Calculated properties

SrSe [R3m] | PBEsol+D3(BJ) | calculated minimum direct energy gap 2.408 eV [experimental value: SrSe (phase not stated): smallest direct gap 4.47 eV (2 K, at X)]
monoclinic SrH2PbO2BrCl [Cm] | HSE | V/N 19.2 A^3/atom
ScHfGe4 [Pm] | BEEF-vdW | V/N 18.4 A^3/atom
monoclinic Au5BiF8 [C2/m] | GGA-PBEsol (remark: without LO-TO splitting) | highest optical phonon frequency at Γ 549 1/cm